Calculated properties

SrIn (Pm-3m), wavelength: 532, thickness: 10
functional: PBEsol, for the best-conducting or the mean polarisation
lowest plasmon energy (best-conducting or mean polarization): 9.74 eV

Cd2SbP2Br (C2/c)
functional: r2SCAN+rVV10
calculated smallest valence-to-conduction band separation at the same k-point: 1.97 eV

LaPtC (P4/mmm)
functional: r2SCAN
formation enthalpy: -0.6 eV per atom

SrBO2(ClO2) (Cm)
functional: HSE06, on the structure from r2SCAN, of the electrons alone, at long wavelengths
Δn (HSE06): 0.179
index of refraction calculated with HSE06: 1.574

ordered Hf0.5Zr0.5H3 (Pm-3)
functional: r2SCAN
average volume per atom: 7 Å^3/atom

BaRh3Be2 (P6/mmm)
functional: PBE
total magnetic moment per atom: 0.0 μB/atom

YbBr2 (Pnnm)
functional: HSE06
calculated smallest valence-to-conduction band separation at the same k-point: 3.18 eV

YBi3O6 (Pmn21)
functional: HSE06
calculated smallest valence-to-conduction band separation at the same k-point: 3.23 eV